Calculations on La2Au (space group Immm) with WC yield a density of states within about 0.4 eV of the Fermi level of 1.546 states/eV per atom.
With PBEsol, we obtain for TaVIr2O8 (space group Immm) (+1% biaxial strain in the (001) plane, other dimensions held) a density of states within about 0.4 eV of the Fermi level of 0.407 states/eV per atom, a spin polarisation near the Fermi level of 30.32 %, a largest spin moment on one atom of 0.909 μB, an energy relative to the unstrained cell of 4.771 meV/atom and a mean in-plane stress, positive in tension of 6.888 GPa.
With PBEsol, we obtain for Nb2Pt3Zn (space group P4/mmm) a density of states within about 0.4 eV of the Fermi level of 0.467 states/eV per atom and a highest zone-centre vibration of the computed cell of 246.5 cm⁻¹.
With PBEsol, we obtain for 2H-Ag a density of states within about 0.4 eV of the Fermi level of 0.294 states/eV per atom and a highest zone-centre vibration of the computed cell of 177.2 cm⁻¹.
Calculations on HfIrCuAl (space group Imm2) with HSE06 yield a density of states within about 0.4 eV of the Fermi level of 0.489 states/eV per atom.
With HSE06, we obtain for Sc4HfZrCo6 (space group I4/mmm) a density of states within about 0.4 eV of the Fermi level of 0.374 states/eV per atom, a spin polarisation near the Fermi level of 16.25 % and a largest spin moment on one atom of 1.532 μB.
With HSE06, we obtain for Ta8AlGaGe2 (space group P422) (-1.2% biaxial strain in the (001) plane) a density of states within about 0.4 eV of the Fermi level of 0.424 states/eV per atom, an energy relative to the unstrained cell of 6.685 meV/atom and a mean in-plane stress, positive in tension of -4.952 GPa.
With WC, we obtain for Sc4Ta4Sn3Ge (space group I4mm) a density of states within about 0.4 eV of the Fermi level of 0.751 states/eV per atom.
With EV93, we obtain for ZrTi5O3 (space group P31m) a density of states within about 0.4 eV of the Fermi level of 0.400 states/eV per atom.
With optB88-vdW, we obtain for Zr3PdPt2Zn3In3 (space group Imm2) a density of states within about 0.4 eV of the Fermi level of 0.377 states/eV per atom.
Calculations on Sr2Zn4AlGaGe2 (space group Amm2) with HSEsol yield a density of states within about 0.4 eV of the Fermi level of 0.192 states/eV per atom, a highest zone-centre vibration of the computed cell of 333.0 cm⁻¹ and an energy of mixing from SrZn2GaGe and SrZn2AlGe in the I4mm structure of 1.568 meV/atom.
With r2SCAN, we obtain for Cu2VTeS3 (space group Cm) a density of states within about 0.4 eV of the Fermi level of 0.452 states/eV per atom.
With r2SCAN, we obtain for ScFeIn (space group I4mm) a density of states within about 0.4 eV of the Fermi level of 0.698 states/eV per atom, a spin polarisation near the Fermi level of -44.25 % and a largest spin moment on one atom of 2.563 μB.
With HSE12s, we obtain for Zr2ZnN (space group C2/m) a density of states within about 0.4 eV of the Fermi level of 0.379 states/eV per atom.
Calculations on Ni3Ag (space group Pmm2) with PBEsol yield a density of states within about 0.4 eV of the Fermi level of 1.496 states/eV per atom, a spin polarisation near the Fermi level of -58.61 %, a highest zone-centre vibration of the computed cell of 308.3 cm⁻¹ and a largest spin moment on one atom of 0.571 μB.
With WC, we obtain for Y2ZnAl3 (space group P6_3/mmc) a density of states within about 0.4 eV of the Fermi level of 0.640 states/eV per atom.
Calculations on TaAu (space group P4/nmm) (4 + 4 superlattice) with PBEsol yield a density of states within about 0.4 eV of the Fermi level of 0.587 states/eV per atom.
Calculations on TiAl5Mo3Ni3 (space group Cmm2) with r2SCAN yield a density of states within about 0.4 eV of the Fermi level of 0.598 states/eV per atom and a highest zone-centre vibration of the computed cell of 352.7 cm⁻¹.
With SCAN+rVV10, we obtain for ZrNbN2 (space group P-6) a density of states within about 0.4 eV of the Fermi level of 0.401 states/eV per atom.
With WC, we obtain for CrS2 (space group Pa-3) a density of states within about 0.4 eV of the Fermi level of 0.288 states/eV per atom, a spin polarisation near the Fermi level of -35.62 % and a largest spin moment on one atom of 2.356 μB.
Calculations on Nb3Mo2Co (space group P4/mmm) with vdW-DF-cx yield a density of states within about 0.4 eV of the Fermi level of 0.932 states/eV per atom.
With PBEsol, we obtain for Ag3Tl3Te5Se (space group Cm) a density of states within about 0.4 eV of the Fermi level of 0.601 states/eV per atom, a shear modulus (Hill average) of 18.08 GPa, a Young's modulus (Hill average) of 48.68 GPa, a highest zone-centre vibration of the computed cell of 136.4 cm⁻¹, an energy of mixing from AgTlSe2 and AgTlTe2 in the R-3m structure of 2.688 meV/atom and a Poisson's ratio (Hill average) of 0.346.
With rev-vdW-DF2, we obtain for ZrAuIn (space group P-6m2) (remark: doubtful: the cell's symmetry or starting geometry may have kept it from a lower structure) a density of states within about 0.4 eV of the Fermi level of 0.617 states/eV per atom.
Calculations on Ir6Cd3AlGa2 (space group Cmmm) with rev-vdW-DF2 yield a density of states within about 0.4 eV of the Fermi level of 0.449 states/eV per atom.
With PBEsol, we obtain for CuAgHgGeSe3Te (space group P1) a density of states within about 0.4 eV of the Fermi level of 0.155 states/eV per atom, a highest zone-centre vibration of the computed cell of 249.7 cm⁻¹ and an energy of mixing from Ag2HgGeSe3Te and Cu2HgGeSe3Te in the Cm structure of -1.171 meV/atom.
With BEEF-vdW, we obtain for TiTa3Nb2N6 (space group R32) a density of states within about 0.4 eV of the Fermi level of 0.295 states/eV per atom.
Calculations on Pd4Pt2Ge3 (space group Amm2) with r2SCAN yield a density of states within about 0.4 eV of the Fermi level of 0.225 states/eV per atom and a highest zone-centre vibration of the computed cell of 243.6 cm⁻¹.
With LDA, we obtain for BaAl2GaSi (space group I4mm) a density of states within about 0.4 eV of the Fermi level of 0.422 states/eV per atom.
With r2SCAN, we obtain for La3Y3Bi3Te2Se (space group Cm) (at 4 GPa) a density of states within about 0.4 eV of the Fermi level of 0.436 states/eV per atom.
With r2SCAN, we obtain for Cu3Au-type VIr3 a density of states within about 0.4 eV of the Fermi level of 0.594 states/eV per atom, a shear modulus (Hill average) of 231.4 GPa, a Young's modulus (Hill average) of 568.9 GPa, an elastic constant C11 of 579.7 GPa, an elastic constant C12 of 235.2 GPa and an elastic constant C44 of 282.1 GPa.
With rev-vdW-DF2, we obtain for W3VSe4Te4 (space group Pmm2) a density of states within about 0.4 eV of the Fermi level of 0.320 states/eV per atom.
With AM05, we obtain for HfZr5C3N3 (space group P3m1) (on the lattice of HfNb5C3N3) a density of states within about 0.4 eV of the Fermi level of 0.241 states/eV per atom.